First-principles data

ordered Hg0.5Zn0.5S0.5Te0.25Se0.25 (Cm, No. 8); DFT-LDA (remark: doubtful: it includes the strain energy of another functional's geometry); E_mix (ref. HgZnSSe and HgZnSTe, both Cm): 6.381 meV atom⁻¹